First-principles data

compound, symmetry, lab value, functional, result
LaIrSi, "P213, no. 198", -, r2SCAN, density 9.06 g/cm³; cohesive energy 6.33 eV/atom; states at Fermi level 0.303 per eV per atom
KYbZnTa2N5, "Cc, no. 9", -, HSE06, calculated least direct gap 1.67 eV; density 7.48 g/cm³; energy above competing phases 130 meV/atom
CuNiHfO4, "P4122, no. 91", -, r²SCAN+U, largest atomic moment 1.64 μB; magnetisation 0.00 T; lead of parallel spins over the best other order -20 meV per magnetic atom
La2ZnNiS5, "Pnma, no. 62", -, r²SCAN+rVV10, largest atomic moment 1.36 μB; magnetisation 0.00 T; lead of parallel spins over the best other order -34 meV per magnetic atom
AgPt2S3, "P-3m1, no. 164", -, G₀W₀@r²SCAN, least direct gap by G0W0 from r2SCAN 0.80 eV; excess of the least direct gap over the band gap by G0W0 from r2SCAN 0.18 eV
L21 Fe2TiAl, -, Fe2TiAl (phase not stated): saturation moment per atom = 0.0275 μB (4.2 K), r2SCAN, largest atomic moment 0.79 μB; magnetisation 0.23 T; size of the spin polarisation at Fermi level 93 %; lead of parallel spins over the best other order 26 meV per magnetic atom
GdAlO3 perovskite, "Pnma, no. 62", "formation enthalpy = -1785 kJ/mol (perovskite, 298 K)", r2SCAN, energy of formation -3.58 eV/atom
Sr5CoP4, "P-1, no. 2", -, r2SCAN, volume 29.9 Å³/atom
BeF2, C2/c, -, r²SCAN0, calculated band gap 12.22 eV
TlAs, "F-43m, no. 216", -, r²SCAN+rVV10, density 7.67 g/cm³; energy above competing phases 112 meV/atom; cohesive energy 2.61 eV/atom; states at Fermi level 0.02 per eV per atom
SiAsS, "P-1, no. 2", -, HSE06, calculated least direct gap 2.53 eV
ReTeS, F-43m, -, r²SCAN+rVV10, energy of formation -0.45 eV/atom